Calculated properties

monoclinic Al8 As1 P3 Sb4 (space group C2) by rSCAN (remark: doubtful: it includes the strain energy of another functional's geometry) → energy of mixing ΔE_mix (reference states: Al2AsSb and Al2PSb, both in space group I-42d) 1.394 meV/atom